Computed values

* TiP2 (P4/nmm): r2SCAN reflectivity at 450 nm 57 %, reflectivity at 550 nm 56 %, reflectivity at 633 nm 54 %, reflectivity at 650 nm 54 %
* Na3NpBr6 (P2_1/c): r2SCAN+U enthalpy of formation -1.84 eV per atom
* La2ScPt3Si4 (P-4m2): r2SCAN interband contribution to ε2 at 3 eV 11, interband contribution to ε2 at 5 eV 9.0
* Sc4TiZn5 (P4/mmm): r2SCAN bulk modulus 87 GPa
* NpN2 (Fm-3m): r2SCAN calculated band gap 0.00 eV
* Y6GeAs2Te3 (C2/m): r2SCAN+rVV10 Fermi-level density of states 0.32 per eV per atom
* K2U3O8(TeO3)2 (P-1): r2SCAN calculated band gap 2.24 eV
* CrSnSbO6 (P-31c): r2SCAN+U magnitude of the Cr spin magnetic moment with spin-orbit coupling 2.42 μB
* Tl3AsSe3 (R3m): r2SCAN+rVV10 avg. Bader vol. (Tl) 30.0 Å^3, avg. Bader vol. (As) 21.4 Å^3, avg. Bader vol. (Se) 30.0 Å^3
* La4NiGe2 (P2_1/m): r2SCAN enthalpy of formation -0.64 eV per atom
* CoNiP2 (Pmc21): r2SCAN largest sphere-integrated spin magnetic moment 0.34 μB
* Sr4Ni (Cmce): r2SCAN+rVV10 strontium 4d density of states at the Fermi energy per eV per strontium atom 0.56, nickel 3d density of states at the Fermi energy per eV per nickel atom 0.098